DFT results

Calculations on dissociative ionization of gaseous MoO2(OH)2 into MoO(OH)2 + O⁺ + 2 e⁻ by electron impact with ωB97M-V//ωB97X-D3(BJ) (remark: not checked against measurements; a ground state's spin is unsure) yield a thermochemical threshold energy at 0 K of 20.07 eV. With scalar-relativistic r²SCAN, we obtain for an isolated pair of neutral He and Ba atoms (lowest electronic state found, spin-unrestricted) (remark: spin-contaminated, so the true ground state's may differ) a net number of unpaired spins (0.1 Å apart) of 2, a net number of unpaired spins (0.5 Å apart) of 0.00, a net number of unpaired spins (0.6 Å apart) of 0.00 and a net number of unpaired spins (3.75 Å apart) of 0.00. Calculations on an O atom (bonded to 1 In and 2 Ga; 3.95 Å from the defect) at an O vacancy holding one H (charge -1; as H on metal; the missing O was bonded to 1 Ga and 3 Zn; nearest metals Zn at 1.7 Å, Zn at 1.8 Å, Zn at 2.3 Å, Ga at 2.8 Å and In at 3.5 Å) in amorphous In-Ga-Zn-O (In:Ga:Zn = 1:2:1) with DFT-r2SCAN (remark: such values missed their lab check; a learned potential made the glass; metals trap two of the electrons, and in HSE06 such forms are almost never as stable as charge +1) yield a quadrupole coupling C_Q of ¹⁷O of 5.80 MHz and a field-gradient asymmetry η of 0.62. Calculations on the step Ru(OH)* + H* ⟶ H2O* + Ru* on the Ru(0001) slab with r²SCAN+rVV10//rev-vdW-DF2 (remark: this method puts whole depositions too far uphill) yield a reaction energy (each species adsorbed separately) of 0.90 eV. With PBE0-D3(BJ)//ωB97X-D3(BJ), we obtain for the gas-phase dissociative electron attachment e⁻ + WOCl4(SMe2) → WCl4(SMe2)⁻ + O (remark: not checked against measurements) a thermochemical threshold energy at 0 K of 3.54 eV. Calculations on Al5 on θ-TaN(0001) terminated by a full NH layer in place of the next N (lowest-energy geometry found, no chemical reaction with the support) with RPBE (remark: the same calculation in r2SCAN+rVV10 missed its lab check; rests on an intact structure that is metastable against reacting with the surface; an idealized termination) yield an energy to detach one atom as an isolated adatom of -0.13 eV. Calculations on Mn substituting for Si at the Σ11 (113)[1-10] symmetric tilt grain boundary in fluorite CoSi2 (1.07 solute atoms per nm²) with PBEsol + Landauer transport (remark: the same calculation in r2SCAN missed its lab check on pure metals' clean boundaries; what a magnetic solute adds depends strongly on the functional; may not be converged) yield a specific resistance added to the clean boundary's of -0.3 fΩ m², a specific resistance of 1.57 fΩ m², a mean electron reflection probability of 56.0 % and a Landauer conductance per area of 0.3570 ×10¹⁵ S/m². With rev-vdW-DF2, we obtain for CH3F(ads) → CH3(ads) + F(ads) on CoSi(100) with mixed Co/Si termination (remark: this method missed its lab check) an activation barrier from the adsorbed reactant of 0.89 eV and an energy of the transition state relative to the gas-phase reactant of 0.54 eV. Calculations on interstitial Si in α-quartz SiO2 (P3221) (net spin 1 μB at charge +3 and 0 μB at charge +2) with HISS (remark: one charge is never the lowest (negative U); an unsure charge correction; such values missed their lab check) yield an emission width at 0 K (electron capture at charge +3) of 0.69 eV. Calculations on an ordered alloy formed by replacing 1 out of every 16 Si atoms with B in Si (Fd-3m) (electrically neutral F-43m cell of Si15B, shear loading along [11-2] on (111), fully relaxed apart from the imposed shear) with DFT-PBEsol (remark: not checked against measurements; earlier instabilities weren't tested) yield an ideal shear strength (first peak of the true stress) of 6.91 GPa, an engineering shear strain at the peak stress of 28 % and a change in the ideal shear strength from the pure host's of 3.2 %. Calculations on TiO2 in the rutile structure with Ge occupying 1 of the Ti sites in 8 formula units ((110) film clamped to the lattice of SnO2, space group P1, the ideal rutile cell's axes a ≤ b, single domain at 0 K and fixed strain) with DFT (LDA) (remark: the same calculation in r2SCAN+rVV10 missed its lab check; for one orientation of the dopants; the cell is polar, so this may be a frozen ferroelectric's response; r2SCAN+rVV10 missed a lab check of how strain shifts anatase's soft mode; undoped rutile TiO2 comes out much too soft) yield a polarization induced by 1 MV/cm (normal to the film, in the softer sense) of 5.36 μC/cm² and an energy density stored at 1 MV/cm (normal to the film, in the softer sense) of 2.79 J/cm³. Calculations on wurtzite GaN alloyed with La at 41.7% of the cation sites (zero stress, one Ga28La20N48 special quasirandom structure (SQS), single-domain) with r²SCAN+rVV10 (remark: not checked against measurements) yield a piezoelectric constant e33 of 1.25 C/m², a piezoelectric constant e31 of -0.77 C/m², a piezoelectric constant e15 of -0.78 C/m² and a piezoelectric constant e31,f of a clamped film of -1.42 C/m². With DFT-r2SCAN, we obtain for an O atom (bonded to 3 Ga; 2.84 Å from the defect) at an O vacancy holding one H (charge -1; as H on metal; the missing O was bonded to 2 In and 1 Ga; nearest metals Ga at 1.5 Å, In at 2.0 Å, In at 2.4 Å, Ga at 3.0 Å and Ga at 3.4 Å) in amorphous indium-gallium oxide (1:2 In:Ga) (remark: such values missed their lab check; a learned potential made the glass; metals trap two of the electrons, and in HSE06 such forms are almost never as stable as charge +1) a quadrupole coupling C_Q of ¹⁷O of 6.17 MHz and a field-gradient asymmetry η of 0.22. With r²SCAN+rVV10, we obtain for a surface O atom (bonded to 3 Zr, and to C of the adsorbate; 0.9 Å below the adsorbate-free surface's top heavy atom) beside intact adsorbed HCOOH on hydroxylated monoclinic ZrO2(-111) surface (4.5 bridging OH/nm²) (coverage 0.75 × 10¹⁴ cm⁻²) (remark: at best metastable, as a reacted form is lower; a bond of the surface opens) a shortest bond length O-Zr of 2.25 Å, a longest bond length O-Zr of 2.51 Å and a bond length O-C (to the adsorbate) of 1.44 Å. With harmonic transition-state theory on RPBE//rev-vdW-DF2, we obtain for scission of chemisorbed Ta(CH3O) into adsorbed Ta and adsorbed CH3O on Al-terminated Al3Ta(110) a log10 of the forward rate constant in s⁻¹ (200 °C) of -2.2, a log10 of the forward rate constant in s⁻¹ (300 °C) of 0.3, a log10 of the forward rate constant in s⁻¹ (400 °C) of 2.0 and a log10 of the backward rate constant in s⁻¹ (300 °C, per site at unit coverages) of 8.8. With DFT-HSE06, we obtain for a F interstitial in ZnInGaO4 (R3m) a distance from the F atom to its nearest neighbour, In (charge +1) of 2.13 Å, a distance from the F atom to its nearest neighbour, O (charge 0) of 2.06 Å and a distance from the F atom to its nearest neighbour, Ga (charge -1) of 1.97 Å.